Calculated properties

ZnPt2SrGe, thin (100)-oriented layer, ~9 Å thick, indexed on the ordered crystal's axes, outermost Pt replaced by Pd / r2SCAN meta-GGA (remark: doubtful) / density of states N(E) averaged over approximately EF ± 0.2 eV 0.448 states/eV per atom
RaAs2O6 [P-31m], (10-11) surface, 10.4 Å film / optB86b-vdW / IP 6.7 eV
SrHOI(11-20) surface [P6_3mc, #186], 10.5 Å thick layer / r2SCAN meta-GGA / calculated energy gap 4.4 eV
Mg2ZnBN3 [I4/mmm] / r2SCAN meta-GGA / ρ 3.775 g/cc / average nearest-neighbour interatomic distance 1.734 Å / a-axis lattice constant 4.345 Å / cell parameter along the c axis 15.55 Å / average nearest-neighbor distance around Mg (CN = 4) 2.177 Å / average nearest-neighbor distance around Zn (CN = 4) 2.177 Å
ZrTeS4 [P2/m, #10], 2D form, layer count 1 / optB86b-vdW / IP 6.1 eV
CrW4Ta3 [P4/mmm, #123] / optB88-vdW / density of states N(E) averaged over approximately EF ± 0.4 eV 0.564 states/eV per atom
SnCa2O4 [Pbam, #55], Zn_{Ca} center, 1 in every 8 substituted / HSE06 hybrid DFT (remark: doubtful: it includes the strain energy of another functional's geometry) / substitutional energy 3.9 eV
D019 WIr3 [P63/mmc], (10-10) surface, 19.0 Å film / TM (remark: doubtful: it includes the strain energy of another functional's geometry) / surface energy 3.6 J m⁻²